* non-crystalline Hf2Si2O5N2, reaction Si-N + HBr → Si-Br + H-N of one molecule with one Si-N bond, at one 1.75 Å bond picked for a low transition state and as typical, with the attacked Si bonded to 2 O and 2 N, and the leaving N to 3 Si at angles of 110° and 120° to the bond, with the molecule beside it, before it reacts: r²SCAN+rVV10 (remark: a learned potential made the glass; other bonds change too) Bader charge of the attacked Si 3.15 e, Bader charge of the leaving N -2.30 e, Bader charge of the molecule's Br -0.08 e, Bader charge of the transferred H 0.14 e
* Si46N32C26H28 model of a-SiCN:H at 21 at% H, reaction Si-H + H2 → Si-H + H2 of one molecule with one Si-H bond, at one 1.46 Å bond picked for a low product, with the attacked Si bonded to 1 H, 2 N and 1 C, and the leaving H to 1 Si, before the molecule comes: r²SCAN+rVV10 (remark: the glass is a bond-switching model) Bader charge of the attacked Si 2.92 e, Bader charge of the leaving H -0.67 e